The reaction O-WF5* + HCOOH → O-WF4(O2CH)* + HF (co-reactant's ligand exchange; following O-H* + WF6 → O-WF5* + HF; the grafted W is bonded to one O of the surface) on hydroxylated α-cristobalite SiO2(101) (single silanols, 4.9 OH/nm²) (1.63 nm² cell) was studied in RPBE//r²SCAN+rVV10 (remark: r2SCAN+rVV10 missed its lab check on barriers; a higher saddle may lie on the way), where its Ea (from the adsorbed state) equals 1.35 eV, its transition-state energy relative to the separated reactants equals 1.02 eV, its activation barrier for the reverse reaction, starting from the adsorbed products equals 0.71 eV and its overall barrier Eb (biggest climb from any state to a downstream state, up to and including desorption) equals 1.35 eV.